DFT results

| Compound | Space group | System | Theory | Computed band gap [eV] |
|---|---|---|---|---|
| Sn$_{2}$S$_{3}$Se | C2/m | +2% biaxial strain in the (001) plane, other dimensions held | vdW-DF-C09 | 0.7 |